{"compound": "Ga2MgZr", "space_group": "P4/mmm", "method": "DFT-r2SCAN", "elastic constant C13 [GPa]": 59.18, "elastic constant C33 [GPa]": 187.0, "elastic constant C44 [GPa]": 65.35, "Poisson's ratio (Hill average)": 0.218, "longitudinal speed of sound in a polycrystal [km/s]": 5.498, "transverse speed of sound in a polycrystal [km/s]": 3.301}
{"compound": "Ga4BP5", "space_group": "I-4m2", "method": "DFT-PBEsol", "elastic constant C13 [GPa]": 66.14, "elastic constant C33 [GPa]": 165.0, "elastic constant C44 [GPa]": 74.21, "Poisson's ratio (Hill average)": 0.240, "Vickers hardness (empirical estimate) [GPa]": 9.142, "longitudinal speed of sound in a polycrystal [km/s]": 6.603}
{"compound": "CaLa2SiO6", "space_group": "R-3", "method": "DFT-PBEsol", "elastic constant C13 [GPa]": 101.9, "elastic constant C33 [GPa]": 264.0, "elastic constant C44 [GPa]": 49.87, "Poisson's ratio (Hill average)": 0.337, "longitudinal speed of sound in a polycrystal [km/s]": 6.172, "transverse speed of sound in a polycrystal [km/s]": 3.058}
{"compound": "Pd2RhSn", "space_group": "P4/mmm", "method": "DFT-HSE06", "elastic constant C13 [GPa]": 147.0, "elastic constant C33 [GPa]": 250.3, "elastic constant C44 [GPa]": 62.65, "Poisson's ratio (Hill average)": 0.364, "longitudinal speed of sound in a polycrystal [km/s]": 4.734, "transverse speed of sound in a polycrystal [km/s]": 2.189}
{"compound": "LaLuS2", "space_group": "P4/mmm", "method": "HISS", "elastic constant C13 [GPa]": 27.81, "elastic constant C33 [GPa]": 238.8, "elastic constant C44 [GPa]": 22.30, "Poisson's ratio (Hill average)": 0.303}
{"compound": "GaPPt2Zr2", "space_group": "I-42d", "method": "DFT-PBEsol", "elastic constant C13 [GPa]": 129.9, "elastic constant C33 [GPa]": 212.3, "elastic constant C44 [GPa]": 66.44, "Poisson's ratio (Hill average)": 0.341, "longitudinal speed of sound in a polycrystal [km/s]": 4.836, "transverse speed of sound in a polycrystal [km/s]": 2.375}
{"compound": "Br6InPbSc", "space_group": "P312", "method": "DFT (LDA)", "elastic constant C13 [GPa]": 16.00, "elastic constant C33 [GPa]": 23.47, "elastic constant C44 [GPa]": 7.93, "Poisson's ratio (Hill average)": 0.393, "longitudinal speed of sound in a polycrystal [km/s]": 2.489, "transverse speed of sound in a polycrystal [km/s]": 1.047}
{"compound": "MgScZr2", "space_group": "I-4m2", "method": "DFT-PBEsol", "elastic constant C13 [GPa]": 55.88, "elastic constant C33 [GPa]": 113.2, "elastic constant C44 [GPa]": 45.70, "Drude plasma energy (mean over directions) [eV]": 3.216, "Drude plasma energy (in the basal plane) [eV]": 3.394, "Drude plasma energy (along c) [eV]": 2.827}